DFT results

Within vdW-DF3-opt1, WPtAu [I4mm] (fixed WPtNi cell) is found to have an average DOS within approximately ±0.2 eV of the Fermi level of 0.448 states/eV per atom and an average Fermi velocity of 6.473 10⁵ m/s.